Q: What does HSE06 give for the (100) surface of CsRb4F5 [C2/m] (5.8 Å film)?
A: The electron affinity is 1.23 eV.

Task: estimate the GGA-PBEsol result for ordered HfAs0.5P0.5 [R3m, #160] (remark: without LO-TO splitting).
Answer: ω_max(Γ) 386 cm-1

Task: estimate the vdW-DF3-opt1 result for Ru3Co [P6_3/mmc, #194].
Answer: DOS within ~0.2 eV of E_F 0.945 states/eV per atom

Q: What does OFR2 give for the (10-11) surface of Ag2Al3 [R-3m, #166] (10.2 Å thin film)?
A: The DOS within ~0.2 eV of E_F is 0.295 states/eV per atom.

Task: estimate the AM05 result for Ta incorporated on the Ba sublattice (Ta_Ba) in cubic BaFeO3 (on 1 of 8 sublattice sites) (remark: doubtful: it includes the strain energy of another functional's geometry).
Answer: ΔE_sub 0.49 eV

Q: What does GGA-PBEsol give for Ni3Sn2In [Cmcm, #63]?
A: The V/N is 16.8 Å³ per atom.

Task: estimate the r²SCAN result for a neutral Pt vacancy (site 4 of 5) in HfMn3Pt12 [P4/mmm] (32-atom cell, from the pure elements).
Answer: formation energy E_f 1.72 eV

Task: estimate the WC result for the (110) surface of ScVFe2 [P4/mmm, #123] (4.1 Å thin film) (remark: doubtful).
Answer: DOS within ~0.2 eV of E_F 0.899 states/eV per atom, electron spin polarization in an energy window around E_F -18.18 % and highest spin magnetic moment among all atomic sites 1.763 Bohr magnetons

Task: estimate the LDA result for Hg incorporated on the Au sublattice (Hg_Au) (next to 4 Ag and 8 Au) in Au5Ag4 [I4/mmm, #139] (on 1 of 15 sublattice sites).
Answer: DOS within ~0.4 eV of E_F 0.306 states/eV per atom

Task: estimate the HSE03 result for the (100) surface of CaAg2GeSi [I4mm] (4.3 Å film) (remark: doubtful: it includes the strain energy of another functional's geometry).
Answer: surface formation energy 0.97 J/m2

Task: estimate the Stillinger-Weber (force field) result for CdHg4S2Se3 [Imm2, #44].
Answer: arithmetic mean of the Voigt and Reuss shear moduli 23.13 GPa, aggregate Young's modulus Y (VRH) 61.26 GPa, Poisson's ratio from the Hill-averaged bulk and shear moduli 0.324, longitudinal wave speed c_L in a polycrystal 3.435 km s⁻¹, transverse sound velocity v_t of the polycrystalline aggregate 1.752 km s⁻¹ and θ_D from elastic constants 195.3 K

Q: What does GGA-PBEsol give for the (10-10) surface of TiRhP [P-62m] (16.2 Å film)?
A: The E_vac − E_F is 3.80 eV.

Task: estimate the r²SCAN result for the (010) surface of KTlO [C2/m, #12] (5.4 Å thin film).
Answer: electron affinity 2.27 eV

Task: estimate the r2SCAN+D3(BJ)-ATM result for a neutral P interstitial (P_i) in InGa3Al2P6 [C2, #5] (36-atom supercell, elemental reference states) (remark: doubtful: it includes the strain energy of another functional's geometry).
Answer: formation energy E_f 3.13 eV

Task: estimate the HSE06 result for Sb incorporated on the Ca sublattice (Sb_Ca) in orthorhombic CaMoO3 (25% Sb doping).
Answer: DOS within ~0.4 eV of E_F 0.220 states/eV per atom

Task: estimate the LDA result for a two-dimensional crystal of MgSn4ZnO6 [Cm, #8] (thickness of 2 layers) (remark: doubtful).
Answer: ionization potential (IP) 5.00 eV